DFT results

PET-OMat-S (machine-learned potential) run on SrCu2O2 [I4_1/amd], biaxially strained by +2% in the (001) plane finished: mean atomic volume = 15.4 Å³/atom
PBE run on CdZnTe2 [P-4m2] finished: mean atomic volume = 32.8 Å³/atom